TaNb2Mn3 in P4/mmm, (110) surface, 8.6 Å film / r²SCAN / ⟨dNN⟩: 2.634 angstrom / film thickness (nucleus to nucleus): 6.671 angstrom / minimum nearest-neighbour distance: 2.621 angstrom
cesium thallium vanadium selenide Cs2TlVSe4 in I-42m / HSE06 / theoretical lowest direct band-gap energy E_dir: 2.581 eV